crystal & space group & system & method & calculated least direct gap by G0W0, before the exciton [eV] \\
\hline
monoclinic Ti2(PO4)2(SO4) & Pc, #7 & - & G0W0@r²SCAN & 5.37 \\
orthorhombic Ba2GeTe4 & Ama2, #40 & - & G0W0@r²SCAN & 2.05 \\
cubic Y3InO6 & Ia-3, #206 & gap: G0W0 & G0W0@r²SCAN & 4.61 \\
triclinic AuSeO3 & P-1, #2 & - & G0W0@r²SCAN & 3.37 \\
monoclinic BiTa3O9 & P21/m, #11 & - & G0W0@r²SCAN & 4.61 \\
Si2(CN2)N2 & Aea2 & - & G0W0@r²SCAN & 7.16 \\
anti-bixbyite Mg3N2 & - & - & G0W0@r²SCAN & 3.32 \\
tetragonal Ca3Ga2O6 & I4/mmm, #139 & - & G0W0@r²SCAN & 4.89 \\
monoclinic SrAl4O7 & C2/c, #15 & - & G0W0@r²SCAN & 7.01 \\